Simulation summary

Formula; Space group; Functional; Remark; Bulk modulus [GPa]
CoSiN2; P63/mmc; MACE-MPA-0 (machine-learned potential); -; 218
orthorhombic ScZr4Mg intermetallic; Cmmm, #65; r²SCAN; doubtful: the cell is unstable against strain in DFT; 67
tetragonal ZnAu2GeTe4; I-4, #82; PET-OMat-S (machine-learned potential); -; 44
rhombohedral barium palladium silicide BaPd2Si; R-3m, #166; GGA-PBEsol; -; 72
tetragonal Hf2ZrRh intermetallic; P4/mmm, #123; GGA-PBEsol; -; 135
SrAlF6; Fm-3m; SevenNet-l3i5 (machine-learned potential); -; 54
orthorhombic lanthanum gold silicide La2AuSi; Amm2, #38; GGA-PBEsol; -; 65
tetragonal SrAgLaIn intermetallic; P4mm, #99; HSE06; -; 36
tetragonal SrAlPt2Sn intermetallic; I-4m2, #119; GGA-PBEsol; -; 101
tetragonal tantalum cobalt silicide Ta4CoSi; I422, #97; GGA-PBEsol; -; 233
orthorhombic lutetium gallium telluride LuGaTe3; Cmc21, #36; PET-OMat-S+D3(BJ) (machine-learned potential); -; 28
ZrNiSi2; P4mm; PET-OMat-S (machine-learned potential); -; 115
tetragonal Nb8TeS3; I4mm, #107; rVV10; -; 72
rhombohedral Ca2PtCu3 intermetallic; R-3m, #166; PET-OMat-S (machine-learned potential); -; 79
orthorhombic lanthanum palladium indium silicide LaPdIn2Si; Imm2, #44; HSE06; -; 83
tetragonal CuScOS; P4/nmm, #129; PET-OMat-S (machine-learned potential); -; 97